First-principles data

ωB97M-V//ωB97X-D3(BJ) predicts that gaseous Se(OMe)2 (name: dimethoxoselenium) has a selenium 4p content of the orbital containing the added electron in the relaxed negative ion of 59 %, an oxygen 2p content of the orbital containing the added electron in the relaxed negative ion of 35 % and a r_rms (added-electron orbital, anion at its optimized geometry) of 1.8 Å.
harmonic transition-state theory on rev-vdW-DF2 gives Al(CH₂CHCH₂)(C₂H₅)₂(ads) → Al(C₂H₅)₂(ads) + CH₂CHCH₂(ads) on mixed-terminated (Al/Rh) RhAl(110) (remark: this method missed its lab check on barriers) a log10 of the forward rate coefficient in s⁻¹ at 200 °C of 10.9, a log10 of the forward rate coefficient in s⁻¹ at 300 °C of 11.3, a log10 of the forward rate coefficient in s⁻¹ at 400 °C of 11.6, a log10 k_b (s⁻¹ per site, unit coverages) at 300 °C of 7.3 and a log10 γ at 300 °C, γ = reaction probability per gas-surface collision of 0.0.
transition-state theory on HSE06-D3(BJ)//r²SCAN+rVV10 predicts that the reaction O-H* + InCl3 → O-InCl2* + HCl (first ligand exchange) on OH-terminated amorphous InGaZnO₄ (6.9 OH nm⁻²) (1.16 nm² cell) (remark: r2SCAN+rVV10 missed its lab check on barriers; a lower path may exist; one patch of a glass that a learned potential made; the products lie above the transition state) has a log10 of the rate constant (s⁻¹) for reaction from the adsorbed state at 100 °C of -3.0, a log10 of the rate constant (s⁻¹) for reaction from the adsorbed state at 200 °C of 0.4, a log10 of the rate constant (s⁻¹) for reaction from the adsorbed state at 300 °C of 2.7 and a log10 of the rate constant (s⁻¹) for reaction from the adsorbed state at 400 °C of 4.3.
HSE06 on r²SCAN geometries predicts that an O atom (bonded to 1 In, 1 Ga and 2 Zn; 2.89 Å from the defect) at an O vacancy holding one H (charge -1; as H on metal; the missing O was bonded to 1 In, 1 Ga and 2 Zn; nearest metals Zn at 2.1 Å, In at 2.3 Å, Zn at 2.3 Å, Ga at 2.5 Å and Ga at 3.4 Å) in amorphous phase of In-Ga-Zn-O with 1:1:2 cation stoichiometry (remark: such values missed their lab check; a learned potential made the glass; metals trap two of the electrons, and in HSE06 such forms are almost never as stable as charge +1; includes a lasting rearrangement of the glass) has a ¹⁷O quadrupolar coupling constant C_Q of 4.05 MHz.
B3LYP-D4/C-PCM gives the third transition state in the aqueous cleavage of the Si-H bond of Si(NH2)3-H (a cluster model of hydrogen-rich nitride or polysilazane) by water (3 further explicit waters, in pure water, associative path; at this point: Si-H breaks) a length of the Si–H bond to the leaving group of 2.398 Å and an imag. freq. (abs. value) of 415 1/cm.
LC-ωPBE-D3(BJ)/SMD//B3LYP-D4 gives the aqueous cleavage of the Si-H bond of SiH(SiH3)2-H (a cluster model of silicon) by water (1 further explicit water, in pure water, direct path with no adduct) (remark: this method missed its lab check; the change with temperature is unreliable) a log10 of the per-bond transition state theory rate in s⁻¹ at 80 °C in pure H2O of -13.2 and a log10 of the per-bond transition state theory rate in s⁻¹ at 160 °C in pure H2O of -9.8.
r²SCAN + a Boltzmann size-effect model gives MgAlSi in Pnma ((111) top surface, current along [1-10], single crystal with fully diffuse surfaces) (remark: not checked against measurements; its bulk resistivity comes from a calculation that missed its lab check) an electrical resistivity as a 5 nm thin film at 295 K of 63.0 uOhm cm, an electrical resistivity as a 10 nm thin film at 295 K of 46.4 uOhm cm and an electrical resistivity as a 20 nm thin film at 295 K of 37.3 uOhm cm.
HSE06-D3//r²SCAN+rVV10 predicts that HCOOH adsorbate on clean α-quartz SiO₂(0001), siloxane-terminated (coverage 0.70 per nm², intact) (remark: not checked against measurements) has a ΔE_ads (negative means binding) of -0.33 eV.
optB88-vdW//rev-vdW-DF2 predicts that the formation of 2 SiH₃* from adsorbed Si₂H₆ on the Si-terminated (011) facet of IrSi (axis lengths c > a > b) (remark: not checked against measurements) has a reaction energy with each species adsorbed separately of -2.22 eV.
ωB97M(2)//PBE0-D3(BJ) predicts that gaseous Fe(tfac)2 (tfac: trifluoroacetylacetonato) has a relative energy of the triplet spin state with respect to the quintet of 34.3 kJ mol⁻¹.
r²SCAN+rVV10//rev-vdW-DF2 gives the surface reaction C₆H₆(ads) → cyclo[CCHCHCHCHCH](ads) + H(ads) on Ru(0001) (remark: not checked against measurements) a reaction energy with each species adsorbed separately of 0.26 eV.
PBEsol gives indium- and lutetium-codoped wurtzite AlN, with 8.33% and 8.33% of cation sites occupied, respectively (stress-free, one quasi-random Al40In4Lu4N48 cell, single domain) (remark: not checked against measurements) a piezoelectric tensor component e33 of 1.61 C/m2, a piezoelectric tensor component e31 of -0.64 C/m2, a piezoelectric tensor component e15 of -0.35 C/m2 and an effective piezoelectric stress coefficient e31,f of a clamped film of -1.23 C/m2.